{"compound": "Ti(CH3) adsorbed on Si-terminated C49-TiSi2(021) (axes a < c < b)", "method": "rev-vdW-DF2", "minimum bond length from adsorbed-species titanium to surface silicon [Å]": 2.55, "shortest adsorbate-surface Ti-Ti bond length [Å]": 2.77, "minimum bond length from adsorbed-species carbon to surface silicon [Å]": 2.11, "internal Ti-C bond length of the adsorbate [Å]": 2.22, "r_max(C–H), adsorbate-internal bonds [Å]": 1.12}